{"compound": "HfO2", "space_group": "Pca21", "system": "C on O's site next to F on O's site, charge 0, spin 1/2, on the O site with 3 Hf at a mean 2.10 Å and the O site with 4 Hf at a mean 2.18 Å, about C1 symmetry, nucleus: O with 3 Hf at 2.01 to 2.17 Å, 2.82 Å from the atom with the most spin", "method": "DD-PBE0 on HSE06 geometries", "remark": "this charge is never the stable one; the electron may be partly the host's own", "isotropic ¹⁷O hyperfine coupling a [MHz]": -7.70, "axial ¹⁷O hyperfine coupling b (A∥ = a + 2b) [MHz]": -3.09, "quadrupole coupling eQVzz/h of ¹⁷O [MHz]": 1.78, "net spin on the atom (in its Voronoi cell) [electrons]": 0.018}
{"compound": "α-Al₂O₃", "space_group": "No. 167", "system": "pair made of magnesium at the aluminum position and interstitial copper (Mg_{Al}–Cuᵢ), charge -1, spin 1/2, about C3 symmetry, nucleus: O with 3 Al at 1.79 to 1.88 Å and 1 Cu at 2.14 Å, 2.38 Å from the atom with the most spin, mean of 3 alike", "method": "PBEsol on HSE06 geometries", "remark": "this charge is never the stable one", "isotropic ¹⁷O hyperfine coupling a [MHz]": -156, "axial ¹⁷O hyperfine coupling b (A∥ = a + 2b) [MHz]": -12.9, "net spin on the atom (in its Voronoi cell) [electrons]": 0.095}
{"compound": "monoclinic ZrO₂", "space_group": "No. 14", "system": "pair made of niobium at the zirconium position and strontium at the zirconium position (NbZr–SrZr), charge 0, spin 1/2, about C1 symmetry, nucleus: O with 1 O at 2.09 Å and 4 Zr at 2.21 to 2.48 Å, 2.09 Å from the atom with the most spin", "method": "r²SCAN on HSE06 geometries", "remark": "this charge is never the stable one; in a test radical the isotropic part was over 25% off the all-electron value", "isotropic ¹⁷O hyperfine coupling a [MHz]": -97.4, "axial ¹⁷O hyperfine coupling b (A∥ = a + 2b) [MHz]": -69.5}
{"compound": "HfZrO4", "space_group": "Pc", "system": "Al on Zr's site next to Ta on Hf's site, polar orthorhombic phase, Hf and Zr in alternate (001) planes, charge -1, spin 1/2, about C1 symmetry, nucleus: O with 2 Zr at 2.03 to 2.17 Å and 1 Hf at 2.11 Å, 3.58 Å from the atom with the most spin", "method": "r²SCAN on HSE06 geometries", "remark": "in a test radical the isotropic part was over 25% off the all-electron value", "isotropic ¹⁷O hyperfine coupling a [MHz]": -6.76, "axial ¹⁷O hyperfine coupling b (A∥ = a + 2b) [MHz]": -1.10}